Calculated properties

With binary-encounter-Bethe (BEB) theory on Hartree-Fock orbitals with an ωB97M-V threshold, we obtain for gaseous SnH(vinyl) (name: hydrido(vinyl)tin) (remark: not checked against measurements) a rate coefficient for ionization by electron impact (Maxwell–Boltzmann distribution, k_BT_e = 2 eV) of 7.1e-16 m³/s, a rate coefficient for ionization by electron impact (Maxwell–Boltzmann distribution, k_BT_e = 3 eV) of 4.3e-15 m³/s, a rate coefficient for ionization by electron impact (Maxwell–Boltzmann distribution, k_BT_e = 5 eV) of 2.1e-14 m³/s and a rate coefficient for ionization by electron impact (Maxwell–Boltzmann distribution, k_BT_e = 10 eV) of 8.9e-14 m³/s.
Calculations on cubic Si (Fd3̄m) (relaxed (111)[112̄] shear, constant hydrostatic P = 8 GPa, stress and strain measured from the pressurized state) with r2SCAN yield a smallest silicon–silicon separation at maximum stress between atoms that were neighbours at zero strain of 2.29 angstrom and a d_max(Si–Si) at peak stress over the neighbour pairs of the undeformed lattice of 2.34 angstrom.
Calculations on a pair of neutral As and Cs atoms in vacuum (zero of energy at infinitely separated atoms, lowest electronic state obtained) with scalar-relativistic MP2 (remark: not checked against measurements) yield an interaction energy ΔE_int at 2.2 Å of 1.837 eV, an interaction energy ΔE_int at 2.4 Å of 0.796 eV, an interaction energy ΔE_int at 2.6 Å of -0.032 eV and an interaction energy ΔE_int at 2.8 Å of -0.560 eV.
With r2SCAN, we obtain for W on Mg's site in rutile MgF2 (P42/mnm) a d_min(W–F), q = +1 of 2.05 angstrom, a magnitude of the W displacement from its lattice site for defect charge +1 of 0.00 angstrom, a d_min(W–F), q = 0 of 2.09 angstrom, a magnitude of the W displacement from its lattice site for defect charge 0 of 0.01 angstrom, a d_min(W–F), q = -2 of 2.02 angstrom and a magnitude of the W displacement from its lattice site for defect charge -2 of 0.83 angstrom.
With r2SCAN+rVV10//rev-vdW-DF2, we obtain for CH₃CH₂CH₂* → CH₃CH₂CH* + H* on the Al-terminated θ-CuAl₂(001) surface (remark: not checked against measurements) a reaction energy E_rxn, non-interacting separate adsorbates of -0.09 eV.
Calculations on an ordered monolayer of the sulfonic acid C8H18O3S (R-SO3H → RSO3* + ½ H2, R = octyl) on bare (0001)-oriented ruthenium surface (areal density 3.97 nm⁻², 1-molecule supercell) with BEEF-vdW on rev-vdW-DF2 geometries (remark: not checked against measurements) yield a monolayer formation energy per molecule from the uncoated substrate and the vapor (negative values favorable) of -1.85 eV and a work function of the bare surface of 5.23 eV.
Calculations on the band of the Mo-N stretch of N bonded to C and Mo (mixed with the rock of CH3 bonded to C; C-N stretch of N bonded to C and Mo; one mode per cell) at the reacting site after the step O-H* + Mo(NtBu)2(NMe2)2 → O-Mo(NtBu)2(NMe2)* + HNMe2 on α-cristobalite SiO₂(101) with a single-silanol density of 4.9 nm⁻² (slab model with a cell area of 1.6 nm²) with r2SCAN+rVV10 (remark: not checked against measurements; the product may have lower forms) yield an IR band intensity per simulation cell (electric field along the surface normal) of 4.7 km/mol.
With LDA on r2SCAN+rVV10 geometries, we obtain for N in place of O at the 180° domain wall on (100) in polar orthorhombic (Pca21) Hf0.5Zr0.5O2 (with the tetragonal pattern kept and the polar layers in register, cations ordered in planes that alternate along c, charge -1, defect at (0.25, 0.25, 0.25) of the non-polar parent's cell, 4-fold O site, one defect per 51 Å² of wall) (remark: not checked against measurements; uncorrected for its images' field, which can attract the wall) an abs(E_domain 1 − E_domain 2) of the defect of 0.017 eV.
With rev-vdW-DF2, we obtain for an adlayer of (CH₃)₃CN on the Si termination of NbSi₂(101̄2) (periodic surface cell of 2.05 square nanometres) (remark: the surface itself rearranges; may be far too high, as forms that rebuild the surface were set aside) a surface work function at 4.4 adsorbates/nm² of 3.51 eV, an average Bader charge per adsorbate at a coverage of 4.4 nm⁻² of -1.33 e, a surface work function at 4.9 adsorbates/nm² of 3.58 eV and an average Bader charge per adsorbate at a coverage of 4.9 nm⁻² of -1.31 e.
With r2SCAN+rVV10, we obtain for the band of the P-H stretch of PH bonded to two In and P (4 modes per cell) on InP(100)-(2×2), ending in P dimers with one H each (1.4 nm² cell) (remark: not checked against measurements) an IR band intensity per simulation cell (electric field along the surface normal) of 15 km/mol.
Calculations on an O atom (bonded to 2 In and 2 Zn; 3.32 Å from the defect) at an O vacancy (charge 0; the missing O was bonded to 2 In and 1 Zn; nearest metals Zn at 1.7 Å, In at 1.8 Å, In at 2.2 Å, Zn at 2.7 Å and Zn at 3.1 Å) in non-crystalline InGaZnO₄ with r2SCAN (remark: not checked against measurements; a learned potential made the glass; with the core hole its sign may differ) yield an O 1s BE shift (initial state only) vs. mean O BE of the defect-free film of 0.59 eV and an initial-state contribution to the O 1s binding energy shift, referenced to the same atom with no defect present of 0.00 eV.
Calculations on the dissociation of an isolated C₂F₃I molecule into C₂F₃ and I⁻ upon capture of a free electron (parent molecule: trifluoroiodoethylene) with r2SCAN-D4//ωB97X-D3(BJ) (remark: not checked against measurements) yield a thermodynamic energy threshold E_thr at 0 K of -0.23 eV.